Q: What does SevenNet-l3i5 (machine-learned potential) give for As substituting for C (site 4 of 5) in SnSi4C5 in R3m (1 in 15)?
A: The substitution energy is 1.40 eV.

Q: What does AM05 give for the Zn_Ga defect in LiPtGa2 in Fm-3m, cubic (1 in every 16 substituted) (remark: doubtful: it includes the strain energy of another functional's geometry)?
A: The substitution energy is 0.15 eV.

Task: estimate the SCAN result for the Cd_Ca defect in tr6-calcium disilicide (1 in every 8 substituted) (remark: doubtful: it includes the strain energy of another functional's geometry).
Answer: substitution energy 2.27 eV

Task: estimate the MACE-MPA-0 (machine-learned potential) result for Cl substituting for Se in Cu3VSe4 in P-43m (1 in 16).
Answer: substitution energy -0.06 eV